HSE06 run on FeB₂ in Pnma, orthorhombic finished: calculated direct band gap = 1.40 eV, calculated band gap in the presence of spin-orbit coupling = 1.18 eV
HSE06 run on LiRaPO₄ in P31c, trigonal finished: calculated direct band gap = 6.06 eV, calculated band gap in the presence of spin-orbit coupling = 6.01 eV, calculated min. direct gap (incl. SOC) = 6.01 eV
HSE06 run on Na₂CeSbS₄ in P2/m, monoclinic finished: calculated direct band gap = 2.13 eV
HSE06 run on CuScSe2 in Pnma finished: calculated direct band gap = 1.93 eV, calculated band gap in the presence of spin-orbit coupling = 1.70 eV
HSE06 run on AgPd₂F₆ in C2/m, monoclinic finished: calculated direct band gap = 1.66 eV
HSE06 run on BaSnF₄ in Cmcm, orthorhombic finished: calculated direct band gap = 4.50 eV, calculated band gap in the presence of spin-orbit coupling = 4.27 eV, calculated min. direct gap (incl. SOC) = 4.48 eV
r2SCAN+rVV10 run on Rb₄Au₆S₅ in P6̄2c, hexagonal finished: calculated direct band gap = 1.82 eV, calculated band gap in the presence of spin-orbit coupling = 1.72 eV
HSE06 run on Sr₄Nb₂O₉ in P6₃/m, hexagonal finished: calculated direct band gap = 5.51 eV, calculated band gap in the presence of spin-orbit coupling = 5.41 eV